Within r2SCAN meta-GGA, Ag2RuF6 in No. 128 is found to have an electron DOS effective mass of 18 m0, a conduction-band effective DOS at room temperature of 1.9e+21 cm⁻³, a ΔE to next CB (same spin) of 0.00 eV, an effective hole mass of 25 m0, a hole DOS mass mdh of 15 m0 and a valence band effective density of states Nv at room temperature of 1.4e+21 cm⁻³.